[r2SCAN] copper in Fm3̄m, free-standing (110) slab, 1.77 nm thick,, 14 monolayers: electronic density of states at the Fermi energy, N(E_F) = 0.284 states/(eV atom)
[LDA on PBEsol geometries] zirconium trialuminide in I4/mmm, randomly distributed substitutional Al on Zr sites, Strukturbericht D023, 5.8 defects/100 lattice sites = 23% of Zr sites: electronic density of states at the Fermi energy, N(E_F) = 0.36 states/(eV atom)
[PBEsol + non-self-consistent spin-orbit coupling on rescaled r2SCAN geometries] tantalum monophosphide in I4₁md, freestanding [110]-oriented nanowire, 0.92 nm in diameter,, 20 atoms/cell, cell formula Ta₁₀P₁₀: electronic density of states at the Fermi energy, N(E_F) = 0.568 states/(eV atom)
[PBEsol] scandium monosilicide in Cmcm, random distribution of scandium vacancies, c = 6.2/100 per lattice site, or 12% relative to Sc sites only: electronic density of states at the Fermi energy, N(E_F) = 0.53 states/(eV atom)
[r2SCAN] ruthenium monosilicide in Pm3̄m, free-standing (100) slab, 1.9 nm thick,, 13 atomic planes, top and bottom surfaces terminated by silicon: electronic density of states at the Fermi energy, N(E_F) = 0.393 states/(eV atom)
[r2SCAN on PBEsol geometries] tungsten monocarbide in P6̄m2, random distribution of tungsten vacancies, c = 2.9/100 per lattice site, or 6% relative to W sites only: electronic density of states at the Fermi energy, N(E_F) = 0.22 states/(eV atom)
[PBEsol] amorphous Rh80P20, melt-quenched (remark: a learned potential made the glass): Fermi-level density of states = 1.2 states/(eV atom)
[r2SCAN] Os in P63/mmc, free-standing 0.55 nm diameter [10-10] nanowire, 8 atoms per repeat (remark: magnetic here, unlike the bulk, perhaps spuriously; functionals differ widely on its moments; its moments gain little, and may vanish with more k-points; a lower magnetic state may have been missed): electronic density of states at the Fermi energy, N(E_F) = 0.898 states/(eV atom)